DFT results

Within DFT (PBEsol), a potassium-on-indium substitution in cubic indium phosphide [F-43m] (q = -2, with off-site relaxation of the potassium atom) is found to have a distance from K to P (the 3 nearest P among the neighbors of K and of its starting site) of 2.93 Å, a stretching force constant between K and P (the 3 nearest P among the neighbors of K and of its starting site) of 2.7 eV/Å², a distance from K to P (the 4th nearest P among the neighbors of K and of its starting site) of 2.99 Å and a stretching force constant between K and P (the 4th nearest P among the neighbors of K and of its starting site) of 2.6 eV/Å².